First-principles data

## Nb1 S4 W1 in Cm, #8
rev-vdW-DF2 results
density of states within about 0.2 eV of the Fermi energy: 0.483 states/eV per atom